Calculated properties

1. AlInZrHf [P4mm, #99]: r²SCAN volume 20.3 Å³/atom
2. Sn$_{2}$BaF$_{6}$ [Immm, #71]: PBEsol (remark: doubtful) hole mass (harmonic mean over directions) 2.038 m_e
3. GaZn$_{2}$CuTe$_{4}$ [I$\bar{4}$2m, #121], (100) biaxial strain, ε$_{∥}$ = +1.6%, ε$_{⊥}$ = 0: Hartree-Fock lowest optical phonon at the zone centre (negative if imaginary) 58.75 cm⁻¹
4. GeSi$_{9}$ [R3m, #160]: HSE06 mean electron effective mass 0.26 m_e